Calculated properties

With optB88-vdW//rev-vdW-DF2, we obtain for dissociation of adsorbed TaF into adsorbed Ta and F on Al-terminated Al3Ta(110) precovered with 8.6 F per nm² (1.4 nm² cell) (remark: the same calculation in rev-vdW-DF2 missed its lab check on clean surfaces' barriers; the barrier may be too high, as the path starts above the reactants' lowest state; the saddle has no imaginary mode on a rigid slab; the surface itself rearranges; the layer rearranges into a higher form than its reference, and a lower one may exist) a transition-state energy relative to that on the clean surface, both referenced to the gas phase of 1.49 eV.

Calculations on one more Br atom on Al3Sc(111) with Al/Sc termination and 8.6 Br per nm² already adsorbed (1.16 nm² cell) with optB88-vdW//rev-vdW-DF2 (remark: the same calculation in rev-vdW-DF2 missed its lab check on clean surfaces) yield a ΔE_ads (negative for stable adsorption) of -2.12 eV and an adsorption energy penalty vs. the clean surface (positive = weaker binding) of 1.44 eV.

Calculations on C on the O site neighboring Ta on the Hf site in HfZrO4 (No. 7) (polar orthorhombic phase, Hf and Zr in alternate (001) planes, charge 0, spin 1/2, on the O site with 2 Hf and 1 Zr at a mean 2.11 Å, about C1 symmetry, nucleus: C with 1 Ta at 1.97 Å, 1 Hf at 2.23 Å and 1 Zr at 2.26 Å, part of the defect and with the most spin) with r²SCAN on HSE06 geometries (remark: this charge is never the stable one) yield an atomic spin population (Voronoi partitioning) of 0.670 electrons.

Calculations on Mo on Al's site in alpha-Al2O3 (R-3c) (net spin 3 μB at charge 0 and 2 μB at charge -1) with r²SCAN (remark: such values missed their lab check) yield an emission FWHM at 0 K for hole capture in charge state -1 of 0.73 eV.

With r²SCAN + T-matrix and Boltzmann transport, we obtain for an interstitial Cr atom in 3C-SiC (No. 216) (charge +1, 5 unpaired electrons, no free-carrier scattering, 1e20 defects/cm³) (remark: this method missed its lab check on dopants that give free carriers; the defect's scattering is probably a little low; leaves out scattering by the defect's spin or reorientation; may not be converged in the phonon mesh) a lattice thermal conductivity (T = 300 K, boundary mean free path Λb = 20 nm) of 27.0 W/(m·K), a lattice thermal conductivity (T = 300 K, boundary mean free path Λb = 100 nm) of 55.1 W/(m·K) and a lattice thermal conductivity (T = 300 K, boundary mean free path Λb = 1000 nm) of 95.8 W/(m·K).

Calculations on Sn at the Ir(111)/TaN(0001) coincidence interface with Ta-terminated WC-type TaN (one solute atom per 1.02 nm², matched at 16:13 surface cells, rotated by 13.9°, TaN strained by 2.7% and 2.7%) with GGA-PBEsol (remark: not checked against measurements; an idealized interface, with no sites tried inside the TaN) yield an energy change on moving the solute from a substitutional site in bulk Ir to the most stable segregation site of -0.43 eV.

Calculations on S on the O site in β-Ga2O3 (threefold (two octahedral Ga neighbors) O site, charge +2, S relaxed off the site, no free-carrier scattering, 1e20 defects/cm³) with r²SCAN + T-matrix and Boltzmann transport (remark: this method missed its lab check on dopants that give free carriers; the longest shear waves are probably too slow) yield an average phonon-defect relaxation rate 1/τ at 1 THz, mass mismatch only of 0.0041 ns⁻¹.

Calculations on vacancy-assisted In migration in RuSi (No. 221) (on Si's site, paired with a vacancy of Si) with optB86b-vdW on r²SCAN geometries (remark: not checked against measurements) yield a solute–vacancy binding energy (positive = attractive) of 0.16 eV.

With HISS + one-dimensional multiphonon theory with HSE06 coupling, we obtain for Se on the O site in monoclinic ZrO2 (No. 14) (on the O site with 3 Zr neighbours at a mean 2.09 Å, net spin 0 μB at charge +2 and 1 μB at charge +1, in a metastable form at charge +2) (remark: it has rearranged away from the named sites; one charge is never the lowest (negative U); from an extrapolated curve; other routes probably dominate; depends on where the coupling is taken; such values missed their lab check badly, and real capture can be far faster) a direct multiphonon electron capture cross-section at 300 K, charge state +2 of 3.8e-16 cm².

With LDA on PBEsol geometries, we obtain for I randomly substituted for Rh in Rh (No. 225) (2.9 per 100 lattice sites) an electronic density of states at the Fermi energy, N(EF) of 1.2 states/(eV atom).

Calculations on the reaction HfCp(NH)Cl* → HfCpCl* + NH* on Hf/N-terminated HfN(100) with r²SCAN+rVV10//rev-vdW-DF2 (remark: this method puts whole depositions too far uphill) yield a reaction energy E_rxn, non-interacting separate adsorbates of 1.48 eV.

With HSE06 ΔSCF on r²SCAN+rVV10 geometries, we obtain for a C atom (in C3H9OSi; bonded to 3 H and Si) of the adsorbed product of the step O-H* + SiHMe(OEt)2 → O-SiHMe(OEt)* + EtOH on OH-terminated amorphous SiO2 (4.1 OH nm⁻²) (coverage 0.69 per nm²) (remark: not checked against measurements; one small patch, and a learned potential made the glass; the surface is metastable, as it has a lower form; the product may have lower forms) a core-level C 1s binding-energy shift (relative to C bonded to 3 H and Si in gaseous SiHMe(OEt)2) of -0.03 eV.